Pt2CuAl (Pmmm) was studied in r²SCAN, where its lattice constant a equals 2.839 Å, its lattice constant b equals 3.433 Å, its lattice constant c equals 5.642 Å, its density equals 14.51 g/cm³, its mean distance to the nearest neighbour equals 2.635 Å and its mean distance from Pt to its 12 nearest neighbours equals 2.701 Å.
Within r²SCAN, Si(Ge) in LaIr2Ge (I4_1/amd) (dopant: Si, 12.5%) is found to have a lattice constant a of 4.187 Å, a lattice constant c of 35.95 Å, a mean distance from the doped site to its 5 nearest neighbours of 2.410 Å and a change in volume per atom of -0.545 %.
Within HSE06, SrMg2Ti2O7 (Cm) is found to have a lattice constant a of 5.782 Å, a lattice constant b of 16.22 Å, a lattice constant c of 5.782 Å, a density of 4.214 g/cm³, a mean distance to the nearest neighbour of 1.952 Å and a β of the conventional cell of 90.32 °.
Within r²SCAN, RuRh2 (P-3m1) is found to have a lattice constant a of 2.682 Å, a lattice constant c of 6.574 Å, a density of 12.44 g/cm³, a mean distance to the nearest neighbour of 2.653 Å and a shortest distance between two atoms of 2.653 Å.
BaPb2F5I (P4/nmm) was studied in r²SCAN, where its lattice constant a equals 6.050 Å and its lattice constant c equals 10.01 Å.
AgCu2GaS4 (Pmn2_1) was studied in r²SCAN, where its lattice constant a equals 7.610 Å, its lattice constant b equals 6.411 Å, its lattice constant c equals 6.317 Å, its density equals 4.665 g/cm³, its mean distance to the nearest neighbour equals 2.292 Å and its shortest distance between two atoms equals 2.262 Å.
Cl(P) (6-fold site) in TiCo6P4 (P-6m2) (1-in-12 replacement) was studied in r²SCAN, where its lattice constant a equals 6.457 Å, its lattice constant c equals 3.387 Å, its mean distance from the doped site to its 6 nearest neighbours equals 2.433 Å and its change in volume per atom equals 1.554 %.
La3Cu8Zn (P3m1) was studied in r²SCAN, where its lattice constant a equals 5.261 Å and its lattice constant c equals 8.578 Å.